When Ru2 Sc1 Zr1 (Fm-3m) (spin-orbit: if heavy) is calculated with phonons alone in r²SCAN, at 300 K, the phonon-limited electrical resistivity at room temperature (r2SCAN, including any spin-orbit correction) is 4.33 μΩ-cm and the electronic mean free path ℓ at room temperature from r²SCAN, with any spin–orbit coupling correction included is 27.9 nm.
When the (111) surface of antifluorite Li2Te (Fm-3m) is calculated with r²SCAN+rVV10, the surface energy per unit area is 0.34 J m-2.
When Ag3 Ga1 In8 (I4/mmm) is calculated with r²SCAN, from the optical spectrum, the ħω_p (Drude) is 6.68 eV.
We ran r²SCAN+rVV10 with independent particles and HSE06's gap, where absorption reaches 1 per μm on Ba16GeO17 (P21/m) (remark: 0.43 eV above the gap) and found that its threshold energy hν for an absorption coefficient of 1 per micron is 1.87 eV.
We ran r²SCAN+rVV10 on Ba1 Cu2 (11-22) (P6/mmm) and found that its surface energy per unit area is 0.79 J m-2.
When I4 In3 Sc3 Te4 (01-15) (R3m) is calculated with r²SCAN+rVV10, the surface energy per unit area is 0.24 J m-2.
When Hf1 Nb1 Re2 (Fm-3m) (spin-orbit: if heavy) is calculated with Eliashberg theory (on r²SCAN's linear response, with PBEsol's spin-orbit correction), the r2SCAN superconducting transition temperature from isotropic Eliashberg theory including any spin-orbit correction is 0.0 K, the r2SCAN superconducting critical temperature from the anisotropic Eliashberg equations with any spin–orbit coupling (SOC) correction applied is 0.0 K, the λep (r2SCAN, with any SOC correction) is 0.24, the α²F-weighted log-average phonon energy from r2SCAN, including any correction for SOC is 18.1 meV, the electronic heat capacity coefficient calculated with r2SCAN, after any correction for spin-orbit interaction is 5.72 mJ/(mol K²) and the product λ⟨ω²⟩ of EPC constant and mean square phonon frequency is 96 meV².
We ran r²SCAN with the coupling to phonons on N1 O5 Sc6 (P-3m1) and found that its linear specific heat coefficient at the r2SCAN level is 19.54 mJ/(mol K²).